Computed values

compound & space group & theory & remark & result & lab value \\
\hline
Ti3SnC2 MAX phase & P63/mmc, #194 & r2SCAN+rVV10 & - & crystal density 6.02 g cm⁻³; cohesive energy (E_coh) 6.53 eV per atom; D(E_F) 0.329 per eV per atom & density = 5.95 g/cm³ (theoretical density from lattice parameters) \\
lithium hexafluorotantalate & R-3, #148 & r2SCAN+rVV10 & - & volume per atom 12.3 Å3/atom & - \\
Li2MgSi & P-43m, #215 & r2SCAN+rVV10 & - & volume per atom 15.9 Å3/atom & - \\
Nd3BiO6 & R-3, #148 & HSE06 hybrid DFT & 4f levels left out & theoretical band gap 3.81 eV & - \\
Sr2V5O9 (001) surface & P4/mmm, #123 & r2SCAN meta-GGA & - & specific surface energy 1.21 J m⁻² & - \\
CuSi15B8P8 (22-3) surface & C2, #5 & r2SCAN meta-GGA & - & specific surface energy 1.49 J m⁻² & - \\
Sb2AsSe2 & C2/m, #12 & HSE06 hybrid DFT & - & theoretical minimum direct energy gap 0.56 eV & - \\
Pr2Ir3Al (0001) surface & P63/mmc, #194 & DFT (PBEsol) & - & work function φ 2.72 eV & - \\
TiNb2C2 (131) surface & C2/c, #15 & r2SCAN meta-GGA & - & specific surface energy 2.14 J m⁻² & - \\
Sr8LuHf7N16 (100) surface & C2/m, #12 & r2SCAN meta-GGA & - & specific surface energy 0.81 J m⁻² & - \\
ScAsTe3 & P21/m, #11 & r2SCAN+rVV10 & - & crystal density 5.55 g cm⁻³; signed distance to the hull of all other phases (positive above) 18 meV atom⁻¹; cohesive energy (E_coh) 3.66 eV per atom & - \\
ScZr2Bi & Cmcm, #63 & the RPA on the rivals' mixture (on r2SCAN's orbitals) & - & energy relative to the competing phase assemblage in the random-phase approximation -22 meV atom⁻¹ & - \\